Computed values

Q: What does GGA-PBEsol give for H_P in c-BP (q = -1, S = 1/2, H displaced from the lattice site) (remark: from a small supercell, whose images affect the defect strongly)?
A: The d(H–P) for the 2 closest P neighboring H or its starting site is 2.53 Å, the H–P stretching force constant for the 2 nearest P atoms among the neighbors of H and of its initial site is 1.2 eV/Å², the H–P distance for the 3rd nearest P atom among the neighbors of H and of its initial site is 2.58 Å and the k_stretch(H–P) for the 3rd closest P to H among those adjacent to it or to its initial site is 1.1 eV/Å².